Computed values

When WZnN2 (P6_3mc, #186) (at 10 GPa) is calculated with LDA, the average DOS within approximately ±0.2 eV of the Fermi level is 0.024 states/eV per atom.
When InAlPt (P4/nmm, #129) (+0.75% uniaxial strain along [100]) is calculated with PBEsol, the average DOS within approximately ±0.2 eV of the Fermi level is 0.386 states/eV per atom, the E_strained − E_unstrained is 0.398 meV per atom and the uniaxial tensile stress (negative in compression) is 0.790 GPa.
When CoSc4 (I4/m, #87) is calculated with r2SCAN, the average DOS within approximately ±0.2 eV of the Fermi level is 1.110 states/eV per atom.
When B2 RuTi (+6.75% shear strain between [110] and [001]) is calculated with r2SCAN, the average DOS within approximately ±0.2 eV of the Fermi level is 0.226 states/eV per atom, the average Fermi velocity is 7.395 10⁵ m/s, the E_strained − E_unstrained is 19.00 meV per atom and the shearing stress is 6.315 GPa.
We ran LDA on PbSeS (P-4m2, #115) and found that its average DOS within approximately ±0.2 eV of the Fermi level is 0.353 states/eV per atom.
We ran LDA on ordered W0.4Mo0.6N (P-6m2, #187) and found that its average DOS within approximately ±0.2 eV of the Fermi level is 0.591 states/eV per atom.
We ran PBEsol on cobalt sesquiselenide (Co2Se3) (P2_1/m, #11) (-0.5% uniaxial strain along [001]) and found that its average DOS within approximately ±0.2 eV of the Fermi level is 0.689 states/eV per atom, its E_strained − E_unstrained is 0.126 meV per atom and its uniaxial tensile stress (negative in compression) is -0.445 GPa.
We ran r2SCAN-L on TaNbFe (Fmmm) and found that its average DOS within approximately ±0.2 eV of the Fermi level is 1.045 states/eV per atom.
We ran GAM on MnCu4Al5 (P4/mmm) (-2.25% biaxial strain in the (100) plane, other dimensions held) (remark: doubtful) and found that its average DOS within approximately ±0.2 eV of the Fermi level is 0.337 states/eV per atom.
We ran WC on ZnCu2AgSc4 (R-3m, #166) and found that its average DOS within approximately ±0.2 eV of the Fermi level is 0.774 states/eV per atom.
When NiCoB2 (Pmc2_1, #26) is calculated with r2SCAN, the average DOS within approximately ±0.2 eV of the Fermi level is 0.560 states/eV per atom.
We ran PBEsol on ordered Ga0.5Al0.5Sb (Cm, #8) and found that its average DOS within approximately ±0.2 eV of the Fermi level is 0.389 states/eV per atom and its average Fermi velocity is 10.06 10⁵ m/s.
When PdCo4 (R-3m, #166) is calculated with HSE06, the average DOS within approximately ±0.2 eV of the Fermi level is 0.514 states/eV per atom, the degree of spin polarisation around EF is -57.98 % and the largest local spin magnetic moment μ_spin is 2.084 μ_B.
We ran HSE06 on Pt6CoW (Fmmm, #69) (on the lattice of WCoNi6) and found that its average DOS within approximately ±0.2 eV of the Fermi level is 0.502 states/eV per atom.
When SbS2H (R3m, #160) is calculated with optB88-vdW, the average DOS within approximately ±0.2 eV of the Fermi level is 0.642 states/eV per atom and the average Fermi velocity is 4.464 10⁵ m/s.
When GeSi2C3 (P3m1, #156) is calculated with r2SCAN+rVV10, the average DOS within approximately ±0.2 eV of the Fermi level is 0.232 states/eV per atom.
We ran r2SCAN on TiPd (P4/nmm) and found that its average DOS within approximately ±0.2 eV of the Fermi level is 0.953 states/eV per atom, its average Fermi velocity is 2.373 10⁵ m/s, its Hill-averaged shear modulus GH is 49.87 GPa, its VRH-averaged elastic modulus E is 135.0 GPa, its elastic stiffness c11 is 180.9 GPa and its elastic stiffness c12 is 147.6 GPa.
We ran WC on rock-salt scandium monoselenide (Fm-3m, #225) (-4.5% biaxial strain in the (111) plane, other dimensions held) and found that its average DOS within approximately ±0.2 eV of the Fermi level is 0.515 states/eV per atom, its average Fermi velocity is 7.203 10⁵ m/s, its E_strained − E_unstrained is 55.75 meV per atom and its mean biaxial stress (tension positive) is -10.97 GPa.
When HgPbSe2 (C2/m, #12) is calculated with PBEsol, the average DOS within approximately ±0.2 eV of the Fermi level is 0.170 states/eV per atom.
We ran MS0 on SbTeO (I4/mmm, #139) and found that its average DOS within approximately ±0.2 eV of the Fermi level is 0.168 states/eV per atom.
When Cu3Ti2 (P4/nmm, #129) (+1.2% biaxial strain in the (001) plane) is calculated with r2SCAN+D3(BJ), the average DOS within approximately ±0.2 eV of the Fermi level is 0.333 states/eV per atom, the degree of spin polarisation around EF is -4.63 %, the largest local spin magnetic moment μ_spin is 0.329 μ_B, the E_strained − E_unstrained is 2.799 meV per atom and the mean biaxial stress (tension positive) is 2.874 GPa.
We ran r2SCAN on Zn6AgHf (P4/mmm, #123) and found that its average DOS within approximately ±0.2 eV of the Fermi level is 0.290 states/eV per atom.
When PbInTi4N2 (P-6m2, #187) (-3.6% biaxial strain in the (0001) plane) is calculated with PBEsol, the average DOS within approximately ±0.2 eV of the Fermi level is 0.544 states/eV per atom, the E_strained − E_unstrained is 21.34 meV per atom and the mean biaxial stress (tension positive) is -7.078 GPa.
We ran PBEsol on ZrTi2PtSi4 (Pm) (+1.6% biaxial strain in the (001) plane) and found that its average DOS within approximately ±0.2 eV of the Fermi level is 0.616 states/eV per atom, its E_strained − E_unstrained is 4.209 meV per atom and its mean biaxial stress (tension positive) is 2.662 GPa.